First-principles data

Crystal & Symmetry & Method & Remark & E_f [eV/atom] \\
\hline
BaCd2AgSi & I4mm & PET-OMAD-S (machine-learned potential) & - & -0.26 \\
TaAlO4 & F-43m & SCAN & - & -3.13 \\
HgCdSe2 & I-42d & vdW-DF3-opt2 & - & -0.34 \\
TaRb2SI5 & I4mm & PET-OMAD-S (machine-learned potential) & - & -1.09 \\
MoTaSi & Cmcm & DFT-r2SCAN & - & -0.36 \\
RhCoAl2 & Fm-3m & DFT-r2SCAN & - & -0.84 \\
KRbNaAs & F-43m & PET-MAD-S 1.6 (machine-learned potential) & - & -0.28 \\
HfScN2 & P63/mmc & DFT-r2SCAN & - & -2.04 \\
SnPb3SeTe3 & P4/mmm & DFT-PBEsol & - & -0.38 \\
chalcopyrite AlCuTe2 & - & PET-MAD-S 1.6 (machine-learned potential) & - & -0.43 \\
VNi2Al & Fm-3m & DFT (LDA) & doubtful: it includes the strain energy of another functional's geometry & -0.40 \\
Al3Ru2 & I4/mmm & DFT-PBEsol & - & -0.68 \\